Calculated properties

Calculations on orthorhombic Cr2FeAl [Pmmm, No. 47] (+1.2% biaxial strain in the (001) plane) with SCAN+rVV10 (remark: doubtful) yield a density of states within about 0.2 eV of the Fermi level of 0.480 states/eV per atom, a mean Fermi velocity of 2.968 10⁵ m/s, a spin polarisation near the Fermi level of -59.07 %, a largest spin moment on one atom of 2.699 μB, an energy relative to the unstrained cell of 4.659 meV/atom and a mean in-plane stress, positive in tension of -1.130 GPa.
Calculations on cubic InCuSb [F-43m, No. 216] (on the lattice of AgCuSb) with DFT (LDA) (remark: doubtful) yield a density of states within about 0.2 eV of the Fermi level of 0.378 states/eV per atom and a mean Fermi velocity of 10.32 10⁵ m/s.